crystal	system	method	remark	result
amorphous Al2O3 with 7.2 OH/nm²	reaction [CH3S]* + MoO2Cl2 → Cl* + [CH3S]MoO2Cl at a full inhibitor layer of methanethiol (bound by MeSH + OH* → CH3S* + H2O; 4.5 per nm²), less one molecule per cell,, cell footprint 1.11 nm²	HSE06-D3(BJ)//r2SCAN+rVV10	not checked against measurements; one patch of a glass that a learned potential made; the slab has a lower form	transition-state energy (relative to the separated reactants) -0.54 eV; activation barrier (from the adsorbed state) 1.09 eV; reaction energy (from the separated reactants to the adsorbed products) -1.26 eV; reaction energy (from the separated reactants to the separated products) -0.25 eV
amorphous HfO2 with 6.7 OH/nm²	reaction O-H* + HfCp2Cl2 → O-Hf(C5H5)Cl2* + CpH (HfCp2Cl2 = dichlorobis(cyclopentadienyl)hafnium) at a full inhibitor layer of acetic acid (bound by AcOH + OH* → C2H3O2* + H2O; 6.7 per nm²), less one molecule per cell,, cell footprint 1.19 nm²	rev-vdW-DF2//r2SCAN+rVV10	not checked against measurements; a surface atom is drawn up, over an unknown barrier; from a constrained structure, not a true saddle; one patch of a glass that a learned potential made; the true top may be higher	transition-state energy (relative to the separated reactants) 0.94 eV; activation barrier (from the adsorbed state) 1.62 eV; shift of the transition-state energy by the inhibitor (inhibited less uninhibited surface, each at its best site) 1.36 eV
bare Ru(0001) surface	reaction Ru(chd)(CO)3 → Ru(chd)(CO)2* + CO* (Ru(chd)(CO)3 = tricarbonyl(1,3-cyclohexadiene)ruthenium) at a full inhibitor layer of (dimethylamino)trimethylsilane (bound by SiMe3(NMe2) → SiC5H14N* + ½ H2; 1.9 per nm²), cell footprint 1.57 nm²	r2SCAN+rVV10	not checked against measurements; the inhibitors move aside, over an unknown barrier; the top may be a constrained point on the way into the layer	transition-state energy (relative to the separated reactants) -0.50 eV; shift of the transition-state energy by the inhibitor (inhibited less uninhibited surface, each at its best site) 3.56 eV
amorphous SiO2 with 4.1 OH/nm²	reaction MoF6 → MoF5* + F* at a full inhibitor layer of (dimethylamino)trimethylsilane (bound by SiMe3(NMe2) + H* → SiC3H9* + C2H7N; 2.8 per nm²), less one molecule per cell,, cell footprint 1.45 nm²	optB88-vdW//r2SCAN+rVV10	not checked against measurements; an unconfirmed saddle; one patch of a glass that a learned potential made; the slab has a lower form	transition-state energy (relative to the separated reactants) 0.19 eV; activation barrier (from the adsorbed state) 0.71 eV